Computed values

Task: estimate the DFT-HSE06 result for InB5Sb6 [P3m1].
Answer: theoretical band gap 0.0 eV

Task: estimate the M06-2X result for the platinum palladium selenide PtPdSe4 [P21/c] (+4.5% biaxial strain in the (001) plane) (remark: doubtful).
Answer: theoretical band gap 2.3 eV

Task: estimate the HISS result for the Y-Pt-Au compound Y2PtAu [P4/mmm].
Answer: lowest optical phonon at the zone centre (negative if imaginary) 61.86 cm⁻¹

Task: estimate the r2SCAN-L result for Hf4C2SiSn [P-6m2] (remark: doubtful: it includes the strain energy of another functional's geometry).
Answer: formation energy -0.8 eV/atom

Q: What does DFT-r2SCAN give for the Hf-Ru-Cu compound Hf2RuCu [Fm-3m]?
A: The formation energy is -0.4 eV/atom.

Task: estimate the rigid-ion Morse (force field) result for the magnesium zinc oxide Mg6ZnO7 [I4/mmm].
Answer: lowest optical phonon at the zone centre (negative if imaginary) 100.9 cm⁻¹

Q: What does DFT-PBEsol give for the hafnium nickel antimonide HfNi6Sb [P4/mmm]?
A: The theoretical band gap is 0.0 eV.

Q: What does r2SCAN+rVV10 give for SnPbSi2O8 [Cmmm]?
A: The hole mass (harmonic mean over directions) is 1.446 m_e.

Q: What does DFT-PBEsol give for PbGeSe2 [P4/nmm]?
A: The formation energy is -0.3 eV/atom.

Q: What does r2SCAN+SOC give for the Pd-Cu-Sn compound Pd2CuSn [I4/mmm] (-4.5% biaxial strain in the (010) plane, other dimensions held)?
A: The density of states within about 0.2 eV of the Fermi level is 0.340 states/eV per atom, the mean Fermi velocity is 8.843 10⁵ m/s, the energy relative to the unstrained cell is 76.55 meV/atom and the mean in-plane stress, positive in tension is -20.13 GPa.

Task: estimate the HISS result for the Ti-Os-Sn compound TiOs2Sn [Fm-3m].
Answer: theoretical smallest direct gap 1.835 eV, shear modulus (Hill average) 163.2 GPa, Young's modulus (Hill average) 410.9 GPa, elastic constant C11 485.1 GPa, elastic constant C12 182.7 GPa and elastic constant C44 171.8 GPa

Task: estimate the DFT-PBEsol result for Sr2SnO3F2 [P4/nmm].
Answer: elastic constant C13 58.58 GPa, elastic constant C33 123.7 GPa, elastic constant C44 14.75 GPa, Poisson's ratio (Hill average) 0.357, longitudinal speed of sound in a polycrystal 4.871 km/s and transverse speed of sound in a polycrystal 2.295 km/s

Task: estimate the DFT-HSE06 result for Al2B2AsP3 [Pm].
Answer: theoretical band gap 1.3 eV

Q: What does DFT-PBEsol give for the yttrium indium copper oxide Y2InCu3O6 [C2/m] (at 8 GPa)?
A: The static dielectric constant is 10.

Q: What does DFT-PBEsol give for the Ru-Ni compound RuNi [P-3m1]?
A: The resistivity from phonons at 300 K (in the basal plane) is 13.68 μΩ cm, the resistivity from phonons at 300 K (along c) is 12.88 μΩ cm, the electron-phonon coupling constant λ is 0.469 and the electrons' mean free path at 300 K is 4.547 nm.

Task: estimate the DFT-HSE06 result for the lutetium nickel oxide Lu3Ni2O6 [I4/mmm].
Answer: theoretical band gap 0.0 eV